When α-TeO2 (space group No. 92) (+3% biaxial strain in (001), no Poisson relaxation) is calculated with DFT-HSE06, the mean distance to the nearest neighbour is 1.865 Å, the shortest distance from O to its first shell of neighbours is 1.865 Å and the longest distance from O to its first shell of neighbours is 2.132 Å.

We ran DFT-PBEsol on BaZrO3 (space group No. 140) (+2.25% shear, axes [100] and [001]) and found that its mean distance to the nearest neighbour is 2.236 Å, its shortest distance from Ba to its first shell of neighbours is 2.796 Å and its longest distance from Ba to its first shell of neighbours is 3.167 Å.